First-principles data

We ran HSE06, with the vacuum from r2SCAN+rVV10 on a (010)-oriented Cs₂LiAlAs₂ surface (Ibam) and found that its HSE06 ionisation potential (IP) is 1.62 eV and its HSE06 electron affinity is -0.51 eV. We ran HSE06 hybrid DFT on LaLuSe₃ (P2₁/m) and found that its computed bandgap is 1.6 eV. When Al32Sn15Te16Se (P-4) is calculated with HSEsol, the formation energy from the elements is -0.2 eV per atom. We ran r2SCAN meta-GGA on MgZr₃CN₃ (Pm-3m) and found that its net magnetization is 0.0 μB per atom. When AgIn₈Ga₇Al₁₆O₄₈ (P1) is calculated with HSE06 hybrid DFT, the computed bandgap is 2.7 eV. We ran r2SCAN meta-GGA on SrHf3N4 (R-3m) and found that its net magnetization is 0.0 μB per atom. When Mn₅GeB₂ (I4/mcm) is calculated with revTPSS, the cell volume per atom is 10 Å^3/atom. When CsAlTe₂ (I4/mcm) is calculated with r2SCAN+rVV10, the shear modulus μ is 13 GPa and the Young's modulus E is 32 GPa. When the (103) surface of chalcopyrite BeSiSb2 (I-42d) is calculated with r2SCAN+rVV10 (remark: may be polar), the surface energy per unit area is 1.1 J/m^2. When Rb2GeW3O12 (P4332) is calculated with r2SCAN meta-GGA, the formation energy from the elements is -2.3 eV per atom. We ran r2SCAN meta-GGA on Zr₈C₃N₂ (C2/m) and found that its net magnetization is 0.0 μB per atom. We ran r2SCAN meta-GGA on delafossite CuAlO2 (R-3m) and found that its formation energy from the elements is -2.3 eV per atom.